Calculated properties

Crystal  System  Theory  Remark  Change in the ferromagnetic slab's spin moment on coating [μB per molecule]
clean Ni(111) single-crystal surface  ordered monolayer of the carboxylic acid C13H26O2 (R-COOH → RCOO* + ½ H2, R = dodecyl), 5.5 molecules per square nanometre, with 2 in the computational cell  rev-vdW-DF2  not checked against measurements; uncertain by about 0.2 μB  0.2